First-principles data

| formula | space group | case | functional | remark | result |
|---|---|---|---|---|---|
| monoclinic HfO2 | P21/c | La on Hf's site next to interstitial Cu, charge +2, atom: O with 1 Cu at 1.80 Å, 2 Hf at 2.18 to 2.25 Å and 1 La at 2.46 Å, 1.8 Å from the defect | r2SCAN meta-GGA | - | Bader charge of O (ground state) -1.15 e; change in the Bader charge of O (from the perfect crystal) 0.15 e |
| diamond cubic Si | Fd-3m | In at a substitutional site paired with Au at a substitutional site, charge +1, spin 1/2, about Cs symmetry, nucleus: Si with 4 Si at 2.35 to 2.36 Å, 3.76 Å from the atom with the most spin | PBEsol on HSE06 geometries | - | net spin on the atom (in its Voronoi cell) 0.019 electrons |
| AlN | P6_3mc | periodically ordered alloy containing 1 C_Al per 8 Al lattice sites, wurtzite-derived Al7CN8 supercell, neutral, Cm, under [0001] uniaxial tension, remaining stresses fully relaxed | r2SCAN meta-GGA | the cell distorts with no load, and only one orientation of that was followed | transverse strain (along [-12-10], at 12.8% tensile strain) -1.9 %; transverse strain (along [-12-10], at 13.1% tensile strain) -1.9 %; transverse strain (along [-12-10], at 13.4% tensile strain) -2.0 %; transverse strain (along [-12-10], at 13.8% tensile strain) -2.0 % |
| amorphous In-Zn oxide (In:Zn = 1:5) | - | O atom (bonded to 4 Zn; 3.49 Å from the defect) at interstitial H (charge -1; as a hydroxyl; nearest metals Zn at 2.4 Å, Zn at 2.6 Å, Zn at 2.7 Å, Zn at 2.9 Å and Zn at 3.0 Å) | r2SCAN meta-GGA | such values missed their lab check; a learned potential made the glass; it may ionize in a larger cell; metals trap two of the electrons, and in HSE06 such forms are almost never as stable as charge +1 | quadrupole coupling C_Q of ¹⁷O -1.23 MHz; field-gradient asymmetry η 0.57 |
| Ta(NtBu)(NEt2)3 adsorbed on bare Ti(0001) | - | molecularly adsorbed at 0.64 per nm² | r2SCAN+rVV10 | the slab's magnetism is unchecked; the slab's magnetism is probably much exaggerated; at best metastable, as a reacted form is lower in r2SCAN+rVV10 | shortest bond from adsorbate Ta to surface Ti 2.81 Å; shortest bond from adsorbate C to surface Ti 2.55 Å; shortest bond from adsorbate N to surface Ti 2.06 Å; shortest bond from adsorbate H to surface Ti 2.02 Å; largest change in Ta-N bond length on adsorption 0.347 Å; largest change in C-H bond length on adsorption 0.114 Å |
| quartz (O2Si) | P3_221 | Hf substitutional on Si paired with a F substitutional on O, charge 0, spin 1/2, about C1 symmetry, nucleus: O with 1 Si at 1.60 Å and 1 Hf at 1.92 Å, 3.55 Å from the atom with the most spin | DD-PBE0 on HSE06 geometries | this charge is never the stable one | isotropic ¹⁷O hyperfine coupling a -9.29 MHz; axial ¹⁷O hyperfine coupling b (A∥ = a + 2b) -1.55 MHz; quadrupole coupling eQVzz/h of ¹⁷O -3.21 MHz; net spin on the atom (in its Voronoi cell) 0.026 electrons |
| argutite (GeO2) | - | N substitutional on O, net spin moment: 0 μB for charge +5, 1 μB for charge +4, metastable defect configuration for charge +4 | DD-r2SCAN + one-dimensional multiphonon theory with HSE06 coupling | it has rearranged away from the named sites; the same atoms are lower as another defect; an unsure charge correction; from an extrapolated curve; near or past the s-wave limit, so it only shows fast capture; such values missed their lab check badly, and real capture can be far faster | direct multiphonon capture cross-section at 300 K (electron capture at charge +5) 9e-12 cm² |
| layered hexagonal AlN (layers constrained to be planar) co-doped with 8.33% Si on the cation sublattice and 8.33% C on the anion sublattice | - | relaxed lattice parameters and positions (zero stress), one Al44Si4C4N44 SQS, no configurational averaging | r2SCAN meta-GGA | not checked against measurements | lattice constant a 3.280 Å; lattice constant c 4.190 Å |